Computed values

monoclinic CuLaSb2O5 [P21], no spin / r²SCAN+rVV10 / calculated band gap 0.19 eV
orthorhombic Ga3SbAs2 [C2221] / r²SCAN+rVV10 / formation energy -0.34 eV per atom
rock-salt ZrN [Fm-3m] / the RPA on the bulk modulus (on r²SCAN's orbitals) / bulk modulus by the RPA 264 GPa [observed: bulk modulus 248 GPa]
monoclinic CdCu2GeTeSe3 [Cm] / r²SCAN+rVV10 / density 5.84 g/cm³ / energy above competing phases 18 meV/atom / cohesive energy 3.36 eV/atom
rhombohedral NbCaNaSiO6 [R3] / DFT-HSE06 / calculated least direct gap 4.46 eV
Y4Sc5Zr2Rh9B16 [P6/mmm] / DFT-r2SCAN / density 6.79 g/cm³ / energy above competing phases 42 meV/atom / cohesive energy 6.30 eV/atom / states at Fermi level 0.39 per eV per atom
rhombohedral CdCaSe2 [R-3m] / DFT-r2SCAN / volume 24.6 Å³ per atom
monoclinic InCoP [P21/m], no spin / r²SCAN+rVV10 / volume 16.1 Å³ per atom
hexagonal GaV3C2 [P63/mmc] / PBEsol+DMFT at 600 K with a fixed double counting, paramagnetic / paramagnet's gap by DMFT 0.0 eV / mass enhancement by DMFT 1.22 / electronic heat capacity coefficient γ by DMFT, per formula unit 9.8 mJ/(mol K²) / largest instantaneous local moment along one axis by DMFT 1.78 μB / paramagnet's largest lasting local moment along one axis by DMFT 0.16 μB
cubic SnRhCoSc [F-43m] / DFT-r2SCAN / volume 15.9 Å³ per atom
monoclinic Ga3Cd2P3Se2 [C2] / r²SCAN+rVV10 / calculated band gap 1.53 eV
rhombohedral Sb, (0001) surface plane / r²SCAN+D4 / work function 4.24 eV [observed: Sb (rhombohedral, R-3m): work function 4.55 eV]
monoclinic Ni5Hf2N [Pm] / DFT-r2SCAN (remark: the magnetic order is undecided) / largest atomic moment 0.71 μB / magnetisation 0.13 T / size of the spin polarisation at Fermi level 28 % / lead of parallel spins over the best other order 0.0 meV per magnetic atom
monoclinic V2RhO5 [C2/c] / r²SCAN+U / density 5.71 g/cm³ / states at Fermi level 0.126 per eV per atom
orthorhombic IrBiYSe5 [Pmc21] / r²SCAN+rVV10 / density 8.11 g/cm³ / energy above competing phases 111 meV/atom / cohesive energy 4.37 eV/atom / states at Fermi level 0.33 per eV per atom
rhombohedral RuNiLaBaO6 [R3] / DFT-r2SCAN / largest atomic moment 1.61 μB / magnetisation 0.00 T / lead of parallel spins over the best other order -29 meV per magnetic atom